formula & case & functional & remark & result \\
\hline
α-cristobalite SiO$_{2}$(101) slab with 4.9 single Si–OH groups per square nanometer of surface & reaction O-AlMe(OiPr)* + NH3 → O-AlMe(NH2)* + iPrOH (co-reactant's ligand exchange; following O-H* + AlMe2(OiPr) → O-AlMe(OiPr)* + CH4; the grafted Al is bonded to one O and one OH of the surface), in-plane supercell area of 1.63 nm² & transition-state theory on HSE06-D3(BJ)//r²SCAN+rVV10 with a ωB97M-V cluster correction & r2SCAN+rVV10 missed its lab check on barriers & log10 of the rate of crossing the barrier in s⁻¹ (from the gas at 1 Torr, per free site, 100 °C) 3.3; log10 of the rate of crossing the barrier in s⁻¹ (from the gas at 1 Torr, per free site, 200 °C) 3.0; log10 of the rate of crossing the barrier in s⁻¹ (from the gas at 1 Torr, per free site, 300 °C) 2.9; log10 of the rate of crossing the barrier in s⁻¹ (from the gas at 1 Torr, per free site, 400 °C) 2.8; log10 of the rate constant of crossing the barrier in s⁻¹ (from the adsorbed state, 100 °C) 3.6; log10 of the rate constant of crossing the barrier in s⁻¹ (from the adsorbed state, 200 °C) 5.3 \\
Si(100)-(2×1):H with one H per dimer atom & etch step (*Si)2(*SiH)SiI + I2(g) → (*Si)(*SiH)SiI2 + *SiI (I2 breaking the Si-Si back bond), simulation cell of 1.18 nm² & transition-state theory on HSE06-D3(BJ)//r²SCAN+rVV10 & r2SCAN+rVV10 missed its lab check on barriers; a lower path may exist & log10 of the rate of crossing the barrier in s⁻¹ (from the gas at 1 Torr, per free site, 25 °C) -16.3; log10 of the rate of crossing the barrier in s⁻¹ (from the gas at 1 Torr, per free site, 250 °C) -8.6; log10 of the rate of crossing the barrier in s⁻¹ (from the gas at 1 Torr, per free site, 600 °C) -4.4; log10 of the rate constant of crossing the barrier in s⁻¹ (from the adsorbed state, 25 °C) -15.0; log10 of the rate constant of crossing the barrier in s⁻¹ (from the adsorbed state, 250 °C) -3.3; log10 of the rate constant of crossing the barrier in s⁻¹ (from the adsorbed state, 600 °C) 2.9 \\